{"compound": "Cs2CdSe2O6", "space_group": "R-3m", "system": "+1.5% biaxial strain in the (10-10) plane", "method": "HSE06@PBE", "calculated bandgap energy [eV]": 5.57}